First-principles data

HfWVTe6 (P3m1)
functional: rev-vdW-DF2
density: 8.210 g/cm³
mean distance to the nearest neighbour: 2.777 Å
lattice constant a: 3.729 Å
lattice constant c: 19.80 Å
mean distance from the W site to its 6 nearest neighbours: 2.766 Å

SnSc₂CdO₆ (R3)
functional: SevenNet-l3i5 (machine-learned potential)
elastic constant C44: 55.74 GPa
Poisson's ratio (Hill average): 0.330
longitudinal speed of sound in a polycrystal: 6.540 km/s
transverse speed of sound in a polycrystal: 3.294 km/s
elastic Debye temperature: 471.1 K

Au₂V (Cmcm), (010) biaxial strain, ε = +2.4%
functional: DFT (PBEsol)
net magnetic moment: 0.00 μB per atom

FeCSi (C2/m), lattice fixed to that of FeBSi
functional: DFT (PBEsol)
mean distance to the nearest neighbour: 1.902 Å
mean distance from the C site to its first shell of neighbours: 1.507 Å

SbOBr (P4/nmm)
functional: rev-vdW-DF2
onset of strong absorption (10 per μm): 2.848 eV
reflectance at 589 nm: 27.90 %
refractive index at 589 nm: 3.239
extinction coefficient at 589 nm: 0.008
refractive index at 193 nm: 1.223
extinction coefficient at 193 nm: 1.879

BiCa₄S₂Cl (I4/mmm)
functional: DFT (PBEsol)
bulk modulus: 46 GPa

CuAu (Pm3̄m), (001) biaxial strain, ε = +2.4%
functional: r2SCAN+D3(BJ)
density of states within about 0.2 eV of the Fermi level: 0.293 states/eV per atom
mean Fermi velocity: 10.93 10⁵ m/s

EuAgAl3 (I4mm)
functional: PET-OMat-S (machine-learned potential)
bulk modulus: 62 GPa

Mo₃WS₄Te₄ (P6̄m2), +1.5% [112̄0]/[11̄00] shear strain
functional: rev-vdW-DF2
energy relative to the unstrained cell: 0.428 meV/atom
shear stress: 0.667 GPa

ReCaSb₂ (P4/nmm)
functional: DFT (PBEsol)
remark: without LO-TO splitting
highest zone-center phonon frequency: 213 cm⁻¹

TiAgB (P-3m1)
functional: MACE-MPA-0 (machine-learned potential)
lowest optical phonon at the zone centre (negative if imaginary): 63.00 cm⁻¹

CuCo₃CaB (P6/mmm), +1.5% equibiaxial strain in (0001), other strain components zero
functional: DFT (PBEsol)
mean distance to the nearest neighbour: 2.239 Å
shortest distance from Ca to its first shell of neighbours: 2.883 Å
longest distance from Ca to its first shell of neighbours: 3.401 Å

Ag5Se2Cl (C2/m), +0.8% biaxial strain in the (001) plane
functional: hybrid DFT (HSE06)
calculated smallest direct gap: 2.287 eV
hole mass (harmonic mean over directions): 0.728 m_e
energy relative to the unstrained cell: 0.524 meV/atom
mean in-plane stress, positive in tension: 0.544 GPa

FeK₂FCl₄ (P4/mmm)
functional: SevenNet-0 (machine-learned potential)
remark: not the ground state
elastic constant C44: 9.62 GPa
Poisson's ratio (Hill average): 0.279
longitudinal speed of sound in a polycrystal: 3.703 km/s
transverse speed of sound in a polycrystal: 2.051 km/s
elastic Debye temperature: 227.8 K

C₁₀H₁₀I₂CdN₆O₂ (P1̄)
functional: r2SCAN+D3(BJ)
hole mass (harmonic mean over directions): 0.873 m_e

Br₃F (Cmc2₁), at a pressure of 6 GPa
functional: r2SCAN+D3(BJ)
hole mass (harmonic mean over directions): 1.296 m_e